1. In3GaSb2As2 [Amm2]: PET-MAD-S 1.6 (machine-learned potential) K0 47 GPa
2. Ni3Sb2As2 [#14], (0 1 0) face, 6.4 Å film: DFT-PBEsol electronic density of states near the Fermi level (within about 0.2 eV) 1.019 states/eV per atom
3. Li2Tl [#63], Ag on the Tl site (AgTl), 1 in 12: PET-OMAD-S (machine-learned potential) substitution energy 0.43 eV
4. BaCa2LaNi [#123], neutral Ni-site vacancy (VNi), 30-atom cell, from the pure elements: DFT-PBEsol formation enthalpy 0.54 eV
5. AlZrTaO6 [#102], (1 0 0) face, 7.0 Å film: DFT (LDA) VBM depth below vacuum 7.70 eV
6. PtAg5 [#187], Au on the Ag site (AuAg) (site 2 of 3), 1 in 20: DFT-PBEsol (remark: doubtful) electronic density of states near the Fermi level (within about 0.4 eV) 0.356 states/eV per atom
7. Cs2RbNbOF5 [I4mm]: SevenNet-0 (machine-learned potential) (remark: without LO-TO splitting) highest Γ-point phonon frequency 857 cm⁻¹
8. Mg3Cd3Se4Te2 [P1], neutral Mg vacancy (site 1 of 3), 24-atom cell, from the pure elements: PET-OMat-S (machine-learned potential) formation enthalpy 4.21 eV
9. Mn4CuO8 [#12], (1 0 0) face, 11.3 Å film: DFT-PBEsol electron work function 4.34 eV
10. ordered InTe0.25S0.75 [#6], neutral Te-site vacancy (VTe), 32-atom cell, from the pure elements: DFT-PBEsol formation enthalpy 1.38 eV
11. ordered Sc0.4In0.4Ga0.2N [#166], neutral In-on-Sc antisite defect (InSc), 30-atom cell: DFT-HSE06 average outward movement of the atoms coordinating the defect site 0.044 Å, maximum displacement of a host atom from its unrelaxed position 0.048 Å
12. Mg3IrZn8 [#8]: DFT-PBEsol electronic density of states near the Fermi level (within about 0.4 eV) 0.223 states/eV per atom
13. B11 TiAu, Y on the Ti site (YTi), 1 in 16: HISS electronic density of states near the Fermi level (within about 0.4 eV) 0.393 states/eV per atom
14. AgGa7 [#225], neutral H in an interstitial position (H(i)), 32-atom cell: WC (remark: doubtful) electronic density of states near the Fermi level (within about 0.4 eV) 0.396 states/eV per atom
15. NiCu5Al4 [Cm], neutral Al-on-Cu antisite (next to 6 Al, 4 Cu and 2 Ni), 30-atom cell, from the pure elements: PET-OMAD-S (machine-learned potential) formation enthalpy 0.19 eV
16. CdCl2-type CoCl2 [R-3m]: DFT (LDA) net spin moment 1.00 Bohr magnetons per atom